Calculated properties

compound & case & functional & remark & result \\
\hline
the aqueous oxidation of the In-N bond of In(OH)2(H2O)-NH2 (a cluster model of InN) by H2O2 & 3 further explicit waters, etchant at 1 mol/L, multistep oxidation & r2SCAN-D4/SMD//B3LYP-D4 & this method missed its lab check; the change with temperature is unreliable; the metal has fewer neighbors than in many solids, so may react far more easily than its film; the metal may hold too few waters; ωB97M-V's barriers on metals are below measured ones & log10 k (Eyring, per bond, k in s⁻¹, 80 °C, 1 M etchant) -2.3 \\
amorphous ZrO2 between TiN(001) electrodes & Zr atom (bonded to 7 O at 2.06 to 2.43 Å and 1 N at 2.82 Å; 2.9 Å into the amorphous ZrO2 from the electrode's outer plane) in a stack & r²SCAN & one small model of the interface; the stack has a lower, rebuilt form & Zr Bader charge (ground state) 2.70 e; change in the atom's electron count on creating its core hole, for bands within about 1 eV of the Fermi level 0.69 \\